Simulation summary

amorphous indium zinc oxide with an atomic In:Zn ratio of 1:1, O atom (bonded to 1 In and 2 Zn; to 2 In and 2 Zn without the defect; 3.81 Å from the defect) at interstitial H (charge -1; as a hydroxyl; nearest metals Zn at 2.4 Å, Zn at 2.5 Å, Zn at 2.8 Å, Zn at 2.8 Å and Zn at 2.8 Å) | LAK on r2SCAN geometries (remark: such values missed their lab check; a learned potential made the glass; it may ionize in a larger cell; metals trap two of the electrons, and in HSE06 such forms are almost never as stable as charge +1; the sign means little, as η is near 1) | C_Q(¹⁷O): 2.46 MHz
monolayer AlInS3 in the α-In2Se3 structure with atomic sequence S–Al–S–In–S from bottom to top, the polar form is the one with its fourfold metal below, uniform polarization reversal at fixed lattice, at the transition state | r2SCAN+rVV10 (remark: not checked against measurements) | distance from 6-fold coordinated aluminum to the nearest sulfur atom: 2.34 angstrom | maximum Al-S distance for Al with 6 neighbors: 2.82 angstrom | distance from 4-fold coordinated indium to the nearest sulfur atom: 2.41 angstrom | maximum In-S distance for In with 4 neighbors: 2.50 angstrom
wurtzite zinc oxide (P63mc), substitutional Pt impurity at the Zn site, charge -1, 1 unpaired electron, Pt relaxed off the site | r2SCAN + T-matrix (remark: not checked against measurements; the defect's scattering is probably a little low; a charged defect's resonance can depend on the cell's size; leaves out scattering by the defect's spin or reorientation) | minimum resonant phonon-scattering frequency, sharp or broad, from the phase shifts δ(ω): 0.97 THz
first intermediate in the aqueous cleavage of the Si-O bond of Si(C(CH3)3)(OH)2-OSiH3 (a cluster model of a low-k film or a silane's monolayer) by H3PO4, 3 further explicit waters, etchant at 1 mol/L, associative path; at this point: adduct | B3LYP-D4/C-PCM | Si–O distance to the leaving group: 1.654 angstrom
all-amorphous HfO2-on-Al2O3 stack, O atom (bonded to 3 Al at 1.73 to 1.87 Å; 4.8 Å from the defect's centre; 4.2 Å into the amorphous Al2O3 from the interface) at an O vacancy (charge 0; 3.1 Å into the amorphous Al2O3 from the interface) in a stack | r2SCAN ΔSCF on HSE06 geometries (remark: atoms' shifts narrowly missed their lab check; one small model of the interface) | O 1s core-electron binding energy shift (ΔCEBE), zeroed at the interior average of the amorphous Al2O3 film without the defect: 0.12 eV
cyclo[CH(SiCl3)CHCHCHCH] adsorbate on the Si-terminated (110) surface of Mo5Si3 | detailed balance with unit sticking on optB88-vdW//rev-vdW-DF2 (remark: the same calculation in rev-vdW-DF2 missed its lab check on binding energies) | log₁₀ of the desorption rate coefficient in s⁻¹ at 200 °C: 2.1 | log₁₀ of the desorption rate coefficient in s⁻¹ at 300 °C: 5.1 | log₁₀ of the desorption rate coefficient in s⁻¹ at 400 °C: 7.2
gas-phase reaction Cr(CO)5(PH3) → Cr(CO)5 + PH3 | ωB97M-V//PBE0-D3(BJ) (remark: this method missed its lab check) | reaction Gibbs energy, Δ_rG, at T = 700 K and p = 1 bar: 31 kJ/mol
reaction Ti(N(CH3)2)3(Cp)* → Ti(N(CH3)2)3* + (Cp)* on Si/Ti-terminated C54-TiSi2(131) (axes a < b < c) | optB88-vdW//rev-vdW-DF2 (remark: the same calculation in rev-vdW-DF2 missed its lab check; an adsorbate's ring lies on the surface, and has nearly left its metal) | intrinsic activation energy of the surface step, from the adsorbed reactant: 0.15 eV
aqueous cleavage of the Sn-O bond of Sn(OH)3-OGa(OH)2(H2O) (a cluster model of an oxide of In, Ga, Zn or Sn, such as IGZO or ITO) by HF with H3O⁺, 3 further explicit waters, etchant at 1 mol/L, its parts already together, a path on which the metal first binds the new group | ωB97M-V/C-PCM//B3LYP-D4 (remark: this method missed its lab check; includes the metal's uptake of water; the metal may hold too few waters; forms with a further bridge, which can be much lower, were left out) | G_rel of the reactant complex (RC) at 25 °C, with the infinitely separated reactants set to zero: -117.6 kJ/mol | ΔG_TS1 relative to the sum of the isolated reactants (Sn–F bond making, T = 25 °C): -95.9 kJ/mol | free energy of intermediate 1 (bond not yet cleaved, new ligand other than water bound to the metal) at 25 °C with respect to the separated reactants: -148.6 kJ/mol | ΔG(separated reactants → Int2) at 25 °C, with the bond still intact and a new ligand other than water on the metal: -90.2 kJ/mol | Gibbs free energy of TS3 (Sn-O bond cleavage) relative to the separated reactants at 25 °C: -85.2 kJ/mol
gaseous NbPhF4⁻, doublet, anion of: tetrafluoro(phenyl)niobium | ωB97X-D3(BJ) | largest ∠F–Nb–F: 179 deg
non-crystalline In–Ga–Zn oxide with [In]:[Ga]:[Zn] = 1:2:1, O atom (bonded to 1 In, 1 Ga and 2 Zn; 2.98 Å from the defect) at an O vacancy holding one H (charge +1; as H on metal; the missing O was bonded to 1 In, 1 Ga and 1 Zn; nearest metals Zn at 2.0 Å, Ga at 2.0 Å, In at 2.9 Å, Ga at 3.1 Å and Ga at 3.2 Å) | LAK on r2SCAN geometries (remark: such values missed their lab check; a learned potential made the glass) | C_Q(¹⁷O): 2.81 MHz
non-crystalline In–Ga–Zn oxide with [In]:[Ga]:[Zn] = 1:1:4, O atom (bonded to 1 Ga and 2 Zn at 1.81 to 1.91 Å), defect-free, quenched sample 6 | DFT-r2SCAN (remark: such values missed their lab check; a learned potential made the glass) | C_Q(¹⁷O): 4.84 MHz | EFG tensor asymmetry: 0.73
sapphire (alumina), complex formed by a substitutional Hf impurity at the Al site and a substitutional Si impurity at the Al site, charge +1, spin 1/2, about C3 symmetry, nucleus: Si with 3 O at 1.68 Å, part of the defect and with the most spin | DD-PBE0 on HSE06 geometries (remark: this charge is never the stable one; the isotropic part lacks core polarization) | A_iso(²⁹Si): -1354 MHz | axial spin-dipolar term b of the ²⁹Si A-tensor (A∥ = a_iso + 2b): -50.0 MHz
hexagonal silicon (P63/mmc), hexagonal-diamond structure, in shear on (0001) along [1-100], other stresses relaxed | RPBE (remark: the same calculation in r2SCAN missed its lab check) | ideal shear strength τ_max (first peak of true stress vs. strain): 8.70 GPa
non-crystalline In–Ga–Zn oxide with [In]:[Ga]:[Zn] = 10:1:1, In atom (bonded to 6 O; 3.82 Å from the defect) at an O vacancy holding one H (charge +1; as H on metal; the missing O was bonded to 1 In, 1 Ga and 1 Zn; nearest metals Ga at 1.8 Å, Zn at 2.0 Å, In at 2.2 Å, In at 3.3 Å and In at 3.7 Å) | HSE06 on r2SCAN geometries (remark: such values missed their lab check, which had only other elements; a learned potential made the glass; the structure isn't a minimum in HSE06) | C_Q(¹¹⁵In): 302 MHz
fluorinated monoclinic HfO2(-111), with 18.3 F per nm², recoil ejection of O from the surface, kick 50° from the outward normal at a random open azimuth to the O atom, which has 3 O-Hf bonds to the surface and lies 1.84 Å below the highest atom, 1.31 nm² cell at 0 K, one trajectory after a recoil of 14.48 eV | r2SCAN molecular dynamics | magnetization integrated over the atomic spheres of the O at 6.29 fs: 0.00 Bohr magnetons | magnetization integrated over the atomic spheres of the O at 12.75 fs: 0.00 Bohr magnetons | magnetization integrated over the atomic spheres of the O at 20.53 fs: 0.67 Bohr magnetons | magnetization integrated over the atomic spheres of the O at 30.8 fs: 1.16 Bohr magnetons | magnetization integrated over the atomic spheres of the O at 41.67 fs: 1.33 Bohr magnetons | magnetization integrated over the atomic spheres of the O at 54.49 fs: 1.46 Bohr magnetons